Calculated properties

Calculations on the reaction Ru(chd)(CO)3* → Ru(CO)3* + chd* on Al-terminated RuAl(100) precovered with 22.3 Ru per nm² (1.61 nm² cell, chd: 1,3-cyclohexadiene) with harmonic transition-state theory on optB88-vdW//rev-vdW-DF2 (remark: the same calculation in rev-vdW-DF2 missed its lab check on clean surfaces' barriers; the surface itself rearranges; the layer rearranges into a higher form than its reference, and a lower one may exist; an adsorbate's ring lies on the surface, and has nearly left its metal; it may split as it lands; the barrier may be too high, as the path starts above the reactants' lowest state; the program warned about an electronic state; the search may have missed a lower arrangement of the layer; may be too fast, as any rise to the separated fragments isn't counted) yield a log10 of the forward rate coefficient in s⁻¹ at 200 °C of 8.9, a log10 of the forward rate coefficient in s⁻¹ at 300 °C of 9.6 and a log10 of the forward rate coefficient in s⁻¹ at 400 °C of 10.2.